DFT results

formula, system, theory, remark, minimum Mo-Mo bond length between adsorbate and surface [Å], nearest surface Mo distance from adsorbate I [Å], longest Mo-I bond length in the adsorbate [Å]
MoI4 adsorbed on CH3-precovered Mo(110) with 7.1 CH3 per nm², surface cell area 1.12 nm², rev-vdW-DF2, "the layer rearranges into a higher form than its reference, and a lower one may exist; an adsorbed state may be short-lived", 2.61, 2.84, 2.90